With r2SCAN+rVV10, we obtain for NiHfBr6 [P-31c] a shear modulus G of 11 GPa and a Young's modulus of 28 GPa.
Calculations on orthorhombic As1 Ni2 [Cmc2_1, no. 36] with DFT (r2SCAN) yield a shear modulus G of 57 GPa and a Young's modulus of 154 GPa.
With DFT (r2SCAN), we obtain for orthorhombic Ga1 La3 Si3 [Imm2, no. 44] a shear modulus G of 49 GPa and a Young's modulus of 121 GPa.
With DFT (r2SCAN), we obtain for triclinic Ba13 Nb14 O42 [P-1, no. 2] a shear modulus G of 102 GPa and a Young's modulus of 260 GPa.